Simulation summary

HfFeNiSi2 (space group I-4m2), -1.6% uniaxial strain along [001] | r²SCAN+SOC | V/N: 13.2 Å3/atom
trigonal Bi2Mg2Ca (space group P-3m1), +0.75% biaxial strain in the (0001) plane | DFT-r2SCAN (remark: without LO-TO splitting) | highest optical phonon frequency at Γ: 239 cm^-1